r2SCAN+U predicts that CaLaMgNbO6 [P21] has a net magnetic moment of 0.00 μB per atom. HSE06 hybrid DFT gives the strontium cadmium oxide SrCd2O3 [Cmcm, No. 63] a calculated band gap of 1.97 eV. r2SCAN meta-GGA gives InGe3N5 [Pc, No. 7] a density of 5.60 g/cm³, an energy above competing phases of 34 meV/atom and a cohesive energy of 4.34 eV/atom. r2SCAN meta-GGA gives the Pa-Ni-Ag compound PaNiAg4 [P2_1/m, No. 11] a formation energy of -0.09 eV per atom. r2SCAN meta-GGA gives the (130) surface of Ca2BiO4 [Pbam] a surface energy of 0.57 J/m². r2SCAN meta-GGA predicts that K3Ti2NH3OF15 [P1] has a volume of 14.0 Å³ per atom. r2SCAN meta-GGA gives the copper hafnium oxide Cu4HfO4 [P4/mmm, No. 123] a volume of 12.0 Å³ per atom. DFT (PBEsol) predicts that MgHfFe2Si2H2 [P4mm, No. 99] (remark: the magnetic order is undecided) has a net magnetic moment of 0.26 μB per atom. r2SCAN meta-GGA gives Mn2SiO4 [Fddd] a largest altermagnetic splitting of 0.53 eV, a mean altermagnetic splitting of 0.131 eV and a lead of the best altermagnetic order over the best other of 11.7 meV per magnetic atom. r2SCAN+U gives the copper chromium titanium oxide CuCrTiO4 [P4_122, No. 91] a calculated band gap of 0.87 eV. GW (G₀W₀@r2SCAN) predicts that the scandium aluminum nitride ScAl2N3 [Cmc2_1, No. 36] has a calculated band gap of 4.85 eV. r2SCAN+U gives FePdTeO6 [P312, No. 149] a formation energy of -1.08 eV per atom. r2SCAN meta-GGA predicts that the platinum germanide Pt4Ge [P-1, No. 2] has a net magnetic moment of 0.00 μB per atom. r2SCAN meta-GGA gives a (10-1)-oriented B5O3N3 surface [Cc, No. 9] (remark: may be polar) a surface energy of 1.07 J/m². HSE06 hybrid DFT gives PIO4 [I-4] a calculated band gap of 3.62 eV. r2SCAN+U predicts that MnSi2B2O8 [P-3c1, No. 165] has a density of 3.30 g/cm³ and an energy above competing phases of 43 meV/atom. r2SCAN meta-GGA predicts that the (10-1) surface of Li4Ca2MgSi2N6 [C2/m] has a surface energy of 1.16 J/m². r2SCAN meta-GGA predicts that the nickel aluminum silicide Ni6AlSi [P-6m2, No. 187] has a volume of 10.7 Å³ per atom. r2SCAN meta-GGA gives the potassium calcium yttrium telluride K3CaY3Te7 [P3m1, No. 156] a volume of 35.6 Å³ per atom. r2SCAN+rVV10 predicts that the nickel indium phosphide Ni3InP5 [Pm, No. 6] has a density of 5.67 g/cm³, an energy above competing phases of 74 meV/atom, a cohesive energy of 4.28 eV/atom and a states at Fermi level of 0.24 per eV per atom. r2SCAN meta-GGA predicts that the manganese tungsten nitride Mn7W2N9 [C2, No. 5] has a formation energy of -0.60 eV per atom. r2SCAN+rVV10 gives Y2RuO7 [C2/m] a formation energy of -2.26 eV per atom. r2SCAN+rVV10 gives the Sc-Pd-Bi compound ScPd2Bi [Fm-3m, No. 225] a formation energy of -0.70 eV per atom. HSE06 hybrid DFT predicts that the copper zinc beryllium oxide Cu3ZnBeO5 [P4_2mc, No. 105] has a mean altermagnetic splitting in HSE06 of 0.305 eV. r2SCAN meta-GGA predicts that the magnesium niobium nitride Mg2NbN3 [Imm2, No. 44] has a density of 4.82 g/cm³, an energy above competing phases of 22 meV/atom and a cohesive energy of 5.26 eV/atom. r2SCAN+rVV10 gives a (10-12)-oriented hexagonal Cu3P surface a surface energy of 1.24 J/m². r2SCAN meta-GGA predicts that IrSbP [P2_1/c, No. 14] has a formation energy of -0.64 eV per atom. r2SCAN meta-GGA predicts that the molybdenum boride Mo3B [Cmcm, No. 63] has a volume of 13.1 Å³ per atom. r2SCAN meta-GGA gives the (10-14) surface of ZrTi3CrMn3Fe4 [R3m] a surface energy of 2.46 J/m². r2SCAN meta-GGA predicts that the rhenium germanide Re9Ge [Amm2, No. 38] has a shear modulus of 124 GPa and a Young's modulus of 335 GPa. r2SCAN meta-GGA gives the (114) surface plane of Zr-Fe-Co-Al compound ZrFe3Co8Al4 [P4/mmm, No. 123] a surface energy of 2.38 J/m². r2SCAN meta-GGA gives the hafnium silicide Hf3Si5 [Cmcm, No. 63] (NM calculation) a formation energy of -0.63 eV per atom.